First-principles data

- KBiO$_{2}$ in #166: WC hole mass (harmonic mean over directions) 2.246 m_e
- CuAlTe$_{2}$ (copper aluminium ditelluride) in #166: PET-OMAD-S (machine-learned potential) energy of formation -0.14 eV/atom